Calculated properties

Crystal, Case, Method, Remark, ¹¹⁵In quadrupolar coupling constant C_Q [MHz], EFG asymmetry parameter η
amorphous phase of In-Ga-Zn-O with 3:1:1 cation stoichiometry, "In atom (bonded to 5 O at 2.06 to 2.38 Å), defect-free, melt-quenched sample 1", r2SCAN meta-GGA, "such values missed their lab check, which had only other elements; a learned potential made the glass", 220, 0.86